Simulation summary

When the gas-phase reaction MoO2(iPr-amd)2 + NH3 → MoO2(NH2)(iPr-amd) + HiPr-amd (iPr-amd: N,N'-diisopropylacetamidinato) is calculated with ωB97M-V//PBE0-D3(BJ) (remark: not checked against measurements; the barrier from the reactants' complex may be much higher), the single-step enthalpy barrier at 298 K from separated reactants is 72.6 kJ mol⁻¹, the apparent Gibbs free energy barrier of the single step at 298 K and 1 bar, relative to infinitely separated reactants is 127 kJ mol⁻¹, the apparent Gibbs free energy barrier of the single step at 500 K and 1 bar, relative to infinitely separated reactants is 162 kJ mol⁻¹ and the apparent Gibbs free energy barrier of the single step at 700 K and 1 bar, relative to infinitely separated reactants is 196 kJ mol⁻¹.
When the reaction WCl5(g) + SiH4(g) → W(SiH3)Cl4(g) + HCl(g) is calculated with PW6B95-D3(BJ)//ωB97X-D3(BJ) (remark: not checked against measurements; strong spin-orbit coupling is left out), the doublet TS enthalpy relative to isolated reactants (T = 298 K) is 101.1 kJ mol⁻¹.
When the gas-phase reaction Al(C2H5)2(dmap) → Al(CH3N(CH2)CH2CH(CH3)O)(C2H5) + C2H6 (dmap: 1-dimethylamino-2-propoxide) is calculated with CCSD(T)//PBE0-D3(BJ) (remark: the same calculation in ωB97M-V missed its lab check on main-group barriers), the transition-state enthalpy relative to reactants at 298 K, one step is 232.2 kJ mol⁻¹.
We ran CCSD(T)//PBE0-D3(BJ) on the gas-phase reaction Bi(OEt)3 → BiH(OEt)2 + MeCHO (remark: not checked against measurements) and found that its H_TS − H_reactants at 298 K, single step is 159.7 kJ mol⁻¹.
When the gas-phase reaction Ta(nPr)Cl4 → TaHCl4 + propene is calculated with CCSD(T)//PBE0-D3(BJ) (remark: not checked against measurements; the saddle lies below the separated products), the H_TS − H_reactants at 298 K, single step is 89.8 kJ mol⁻¹.
When the gas-phase reaction CoCl2(tmeda) + H2 → CoHCl(tmeda) + HCl (tmeda: tetramethylethylenediamine) is calculated with PBE0-D3(BJ)//ωB97M-V (remark: not checked against measurements; the saddle lies below the separated products; oxidative addition wasn't searched), the single-step enthalpy barrier at 298 K from separated reactants is 103.8 kJ mol⁻¹.
When the gas-phase reaction CH3CH2CH2N(CH3)CH3 → HN(CH3)2 + CH3CHCH2 is calculated with ωB97M-V//PBE0-D3(BJ) in PySCF (remark: this method missed its lab check on main-group barriers), the transition-state enthalpy relative to reactants at 298 K, one step is 281.4 kJ mol⁻¹.
We ran ωB97M(2)//PBE0-D3(BJ) on the gas-phase reaction SiH3(OMe) → SiH4 + HCHO (remark: not checked against measurements) and found that its H_TS − H_reactants at 298 K, single step is 312.8 kJ mol⁻¹.
When the oxidative addition Ru(C6H6)(g) + CH3OH(g) → RuH(C6H6)(CH3O)(g) is calculated with CCSD(T)//ωB97X-D3(BJ) (ωB97X-V for some structures) (remark: the same calculation in ωB97M-V missed its lab check on activation energies; its basis overbinds saddles with such heavy atoms, so the barrier is probably too low), the H(TS) − H(separated reactants) at 298 K on the singlet (S = 0) surface is -26.5 kJ mol⁻¹.
We ran PBE0-D3(BJ)//ωB97X-D3(BJ) on the gas-phase reaction MoOCl4 + Si(OH)2(OSiH3)2 → MoO(OSi(OH)(OSiH3)2)Cl3 + HCl (second reactant: a molecular model of a geminal silanol; surface modeled: silica) (remark: not checked against measurements) and found that its H(TS) − H(separated reactants) at 298 K on the singlet (S = 0) surface is 0.3 kJ mol⁻¹.
When the gas-phase reaction SiH3(nPr) → SiH4 + propene is calculated with ωB97M-V//PBE0-D3(BJ) (remark: not checked against measurements), the H_TS − H_reactants at 298 K, single step is 311.2 kJ mol⁻¹, the Gibbs activation energy of the one-step reaction at 298 K and 1 bar is 315 kJ mol⁻¹, the Gibbs activation energy of the one-step reaction at 500 K and 1 bar is 316 kJ mol⁻¹ and the Gibbs activation energy of the one-step reaction at 700 K and 1 bar is 318 kJ mol⁻¹.
When the gas-phase reaction GeCl3(NiPr2) → GeHCl3 + iPrN=CMe2 is calculated with r2SCAN-D4//PBE0-D3(BJ) (remark: not checked against measurements), the H_TS − H_reactants at 298 K, single step is 237.5 kJ mol⁻¹.
We ran PW6B95-D3(BJ)//ωB97X-D3(BJ) on the reaction SiF4(g) + SiH4(g) → SiH3SiF3(g) + HF(g) (remark: not checked against measurements) and found that its H(TS) − H(separated reactants) at 298 K on the singlet (S = 0) surface is 282.4 kJ mol⁻¹.
We ran ωB97M-V//ωB97X-D3(BJ) on gas-phase abstraction from SiH2Cl2 by NH2 to form SiHCl2 and NH3 (remark: this method missed its lab check on activation energies) and found that its doublet TS enthalpy relative to isolated reactants (T = 298 K) is 15.1 kJ mol⁻¹.
We ran PW6B95-D3(BJ)//ωB97X-D3(BJ) on the gas-phase reaction Ru(chd)(CO)2 + SiF(OH)(OSiH3)2 → RuH(OSiF(OSiH3)2)(chd)(CO)2 (second reactant: a molecular model of a silanol beside a fluoride; surface modeled: silica; chd: 1,3-cyclohexadiene) (remark: not checked against measurements; part of the path wasn't followed, so the barrier may be higher) and found that its H(TS) − H(separated reactants) at 298 K on the singlet (S = 0) surface is 66.4 kJ mol⁻¹.
We ran ωB97M-V//ωB97X-D3(BJ) on the gas-phase reaction Si(CH3)3(N(CH3)2) + Si(OH)(NH2)3 → Si(CH3)3(OSi(NH2)3) + HN(CH3)2 (second reactant: a molecular model of a silanol on nitride; surface modeled: silicon nitride) (remark: not checked against measurements) and found that its H(TS) − H(separated reactants) at 298 K on the singlet (S = 0) surface is 51.3 kJ mol⁻¹.